β-Si3N4(0001) with 6.0 F and 6.0 NH per nm², one impact of a neutral 50 eV Ar atom, incident along the normal, on a line that passes 0.15 Å from H 0.7 Å above the top and 0.52 Å from N 0.2 Å below the top, slab at 0 K, depths below the host's highest atom, negative above it
functional: r2SCAN molecular dynamics
remark: one trajectory, not a mean
r(projectile–nearest atom) at t = 24.1 fs: 1.68 Å
r(projectile–nearest atom) at t = 31.7 fs: 1.96 Å
r(projectile–nearest atom) at t = 76.2 fs: 2.58 Å
r(projectile–nearest atom) at t = 139 fs: 2.30 Å
r(projectile–nearest atom) at t = 185.4 fs: 2.98 Å
r(projectile–nearest atom) at t = 212.6 fs: 3.52 Å

F-modified Si(100) (13.5 F nm⁻² added to the bare p(2×2) buckled-dimer reconstruction), one impact of a neutral 25 eV Kr atom, incident along the normal, on a line that passes 0.72 Å from F 1.0 Å above the top and 1.81 Å from Si 0.2 Å below the top, slab at 0 K, depths below the host's highest atom, negative above it
functional: r2SCAN molecular dynamics
remark: one trajectory, not a mean
r(projectile–nearest atom) at t = 55.9 fs: 2.28 Å
r(projectile–nearest atom) at t = 76.8 fs: 2.35 Å
r(projectile–nearest atom) at t = 235.9 fs: 2.55 Å
r(projectile–nearest atom) at t = 337 fs: 2.89 Å
r(projectile–nearest atom) at t = 421 fs: 2.99 Å
r(projectile–nearest atom) at t = 541 fs: 3.68 Å